{"compound": "α-cristobalite SiO₂(101) slab bearing 4.9 single silanols (≡Si-OH) per square nanometer of surface", "system": "band of the O-H stretch of OH bonded to Hf and Si (one mode per cell) at the reacting site after the step Hf-O-H* + Ti(OMe)4 → Hf-O-Ti(OMe)3* + MeOH (earlier: HfCl4 binds at O-H and loses Cl as HCl, then H2O replaces the grafted group's Cl with OH, releasing HCl (three times)), 1.6 nm² cell", "method": "r²SCAN+rVV10", "remark": "such values missed their lab check in r2SCAN+rVV10; the product may have lower forms", "harmonic wavenumber [cm-1]": 3706, "anharmonic wavenumber (Morse estimate) [cm-1]": 3515, "harmonic wavenumber with D in place of H [cm-1]": 2698}